Simulation summary

r2SCAN+rVV10 gives OsKH$_{2}$Cl$_{8}$ (space group P-1) a mean K Bader volume of 21.9 Å3, a mean Os Bader volume of 12.8 Å3, a mean H Bader volume of 3.5 Å3 and a mean Cl Bader volume of 29.0 Å3.